Formula  System  Theory  Remark  Result
lone Ta atom on a substrate-free pristine GaSe single layer  -  rev-vdW-DF2 on r²SCAN+rVV10 geometries  not checked against measurements; a trap on the path costs more to leave; the highest hop lies on one face, not in the crossing  trans-sheet penetration energy barrier measured from the as-landed position 0.13 eV
single K atom on freestanding 1H-MoS₂ monolayer with an S divacancy formed by removing the top and bottom S atoms of one column  -  rev-vdW-DF2 on r²SCAN+rVV10 geometries  not checked against measurements  trans-sheet penetration energy barrier measured from the as-landed position 7.59 eV
In adatom on a free-standing graphene monolayer with one missing C atom  -  RPBE on r²SCAN+rVV10 geometries  not checked against measurements  trans-sheet penetration energy barrier measured from the as-landed position 4.60 eV
one Au atom on a free-standing 1H-MoTe₂ sheet with an O impurity on one Te site of the upper surface  -  RPBE on r²SCAN+rVV10 geometries  not checked against measurements  ΔE‡ for downward passage through the sheet, relative to the landing site on the upper face 1.92 eV; through-layer migration barrier for an atom landing on the lower face, relative to its landing site 2.00 eV
Sc adatom on a free-standing GaS monolayer containing a single top-layer S vacancy  -  rev-vdW-DF2 on r²SCAN+rVV10 geometries  not checked against measurements; a trap on the path costs more to leave; from below, a trap on the path costs more to leave; leaving the opening costs more  ΔE‡ for downward passage through the sheet, relative to the landing site on the upper face 1.32 eV; through-layer migration barrier for an atom landing on the lower face, relative to its landing site 0.67 eV
one Sn atom on freestanding single-layer graphene hosting a DV(555-777) defect  -  rev-vdW-DF2 on r²SCAN+rVV10 geometries  not checked against measurements  trans-sheet penetration energy barrier measured from the as-landed position 7.43 eV
one Sb atom on free-standing monolayer 1T-PtSe2 with one Pt vacancy  -  r²SCAN+rVV10  not checked against measurements; a trap on the path costs more to leave; from below, a trap on the path costs more to leave; the highest hop lies on one face, not in the crossing  ΔE‡ for downward passage through the sheet, relative to the landing site on the upper face 0.65 eV; through-layer migration barrier for an atom landing on the lower face, relative to its landing site 2.71 eV
one Au atom on free-standing pristine graphene, at 4% biaxial tension  -  HSE06+rVV10 on r²SCAN+rVV10 geometries  not checked against measurements  trans-sheet penetration energy barrier measured from the as-landed position 9.43 eV
one Zn atom on free-standing monolayer 1H-WSe2 with two Se vacancies, one in each face and as close as they can be  -  rev-vdW-DF2 on r²SCAN+rVV10 geometries  not checked against measurements; assumes that the spin changes freely  trans-sheet penetration energy barrier measured from the as-landed position 1.90 eV
single Ru adatom on free-standing pristine monolayer 1H-MoS₂ under 6% biaxial tensile strain  -  r²SCAN+rVV10  not checked against measurements; may not be converged; a trap on the path costs more to leave; assumes that the spin changes freely  trans-sheet penetration energy barrier measured from the as-landed position 0.40 eV
one Zn atom on substrate-free graphene with a V_6 hole (one C6 ring removed) and one H attached to each of its 6 rim atoms  -  RPBE on r²SCAN+rVV10 geometries  not checked against measurements  trans-sheet penetration energy barrier measured from the as-landed position 2.10 eV
free-standing h-BN monolayer with one N vacancy and one B atom on its surface  the relaxed defect's two sides differ, and one is called the upper  RPBE-D3(0) on r²SCAN+rVV10 geometries  r2SCAN+rVV10 missed the one such barrier measured; only between two bound sites, not for getting free; leaving the opening costs more; changing places with one of the sheet's atoms may be far easier; partly strain, at r2SCAN+rVV10's lattice constant  barrier to pass through the sheet from where it lands (from above) 0.43 eV; barrier to pass through the sheet from where it lands (from below) 0.43 eV
one Ir adatom on free-standing monolayer 1H-MoS₂ with one Mo replaced by Re  -  rev-vdW-DF2 on r²SCAN+rVV10 geometries  not checked against measurements  trans-sheet penetration energy barrier measured from the as-landed position 3.37 eV
single Ni atom on free-standing ML 1H-WSe₂ with an in-plane Se divacancy, both vacancies in the top face at adjacent sites  -  rev-vdW-DF2 on r²SCAN+rVV10 geometries  not checked against measurements  ΔE‡ for downward passage through the sheet, relative to the landing site on the upper face 3.03 eV; through-layer migration barrier for an atom landing on the lower face, relative to its landing site 1.32 eV
isolated W atom on substrate-free 1T-HfS₂ single layer with a cross-layer S vacancy pair on nearest-neighbour top and bottom sites  -  HSE06+rVV10 on r²SCAN+rVV10 geometries  not checked against measurements  trans-sheet penetration energy barrier measured from the as-landed position 1.49 eV
one zirconium atom on a free-standing, defect-free hexagonal BN monolayer  -  HSE06+rVV10 on r²SCAN+rVV10 geometries  not checked against measurements; assumes that the spin changes freely  trans-sheet penetration energy barrier measured from the as-landed position 5.60 eV
isolated Re atom on substrate-free 1T-SnS₂ single layer with a cross-layer S vacancy pair on nearest-neighbour top and bottom sites  -  HSE06+rVV10 on r²SCAN+rVV10 geometries  not checked against measurements; the top is a crossing of two electronic states  trans-sheet penetration energy barrier measured from the as-landed position 2.21 eV
single Pt atom on freestanding 1H-MoTe₂ monolayer with an Te divacancy formed by removing the top and bottom Te atoms of one column  -  HSE06+rVV10 on r²SCAN+rVV10 geometries  not checked against measurements; a trap on the path costs more to leave; leaving the opening costs more  trans-sheet penetration energy barrier measured from the as-landed position 0.33 eV
K adatom on free-standing 1L 1H-TaS₂ with one V_Ta point defect  -  RPBE on rev-vdW-DF2 geometries  not checked against measurements  trans-sheet penetration energy barrier measured from the as-landed position 2.48 eV; permeation barrier across the sheet, referenced to the lowest-energy site 2.60 eV
isolated Na atom on suspended pristine graphene  -  rev-vdW-DF2 on r²SCAN+rVV10 geometries  not checked against measurements  trans-sheet penetration energy barrier measured from the as-landed position 12.62 eV
single Pb atom on freestanding monolayer h-BN with a tetravacancy (one B and its three nearest neighbours missing)  -  rev-vdW-DF2 on r²SCAN+rVV10 geometries  not checked against measurements; the path didn't fully converge; assumes that the spin changes freely  trans-sheet penetration energy barrier measured from the as-landed position 3.07 eV
one In atom on a free-standing 1H-MoSe₂ sheet with an O impurity on one Se site of the upper surface  -  HSE06+rVV10 on r²SCAN+rVV10 geometries  not checked against measurements  ΔE‡ for downward passage through the sheet, relative to the landing site on the upper face 4.80 eV; through-layer migration barrier for an atom landing on the lower face, relative to its landing site 4.30 eV
one Ti atom on substrate-free graphene with a V_6 hole (one C6 ring removed) and one F attached to each of its 6 rim atoms  -  HSE06+rVV10 on r²SCAN+rVV10 geometries  not checked against measurements; a trap on the path costs more to leave  trans-sheet penetration energy barrier measured from the as-landed position 0.66 eV
single Li atom on suspended pristine single-layer h-BN, 2% biaxial tension applied  -  rev-vdW-DF2 on r²SCAN+rVV10 geometries  not checked against measurements  trans-sheet penetration energy barrier measured from the as-landed position 6.12 eV